With DFT-PBEsol, we obtain for Pb3Zr2Se7 (I4/mmm) a volume of 27.5 Å³/atom.

Calculations on Ga2AlN3 (I-4m2) with MACE-MPA-0 (machine-learned potential) yield a volume of 11.3 Å³/atom.

With SevenNet-l3i5 (machine-learned potential), we obtain for PbSnO2S (I4mm) a volume of 17.4 Å³/atom.

With PBE+D3(BJ), we obtain for TiSeTe (P63mc) a volume of 23.8 Å³/atom.

Calculations on Mn3Ir (P63/mmc) (ε_[1-100] = +1.5%, uniaxial) with SevenNet-0 (machine-learned potential) yield a volume of 11.8 Å³/atom.

Calculations on GeSi3C3Sn (R3m) with PET-OMAD-S (machine-learned potential) yield a volume of 13.9 Å³/atom.

With PBE+D3(BJ), we obtain for NbPI (P-6m2) a volume of 21.8 Å³/atom.

With DFT-PBEsol, we obtain for CuNiSe2 (P3m1) (-2% biaxial strain parallel to (0001)) a volume of 17.6 Å³/atom.

Calculations on W2S3Se (P-3m1) (-1.2% biaxial strain parallel to (0001)) with PBE+D3(BJ) yield a volume of 17.7 Å³/atom.

With WC, we obtain for BST 50/50 (P4/mmm) a volume of 12.2 Å³/atom.

With DFT-PBEsol, we obtain for Pb3ZnS4 (R-3m) (at 1 GPa) a volume of 22.6 Å³/atom.

With DFT-PBE, we obtain for B12PbSn (P4/mmm) a volume of 10.7 Å³/atom.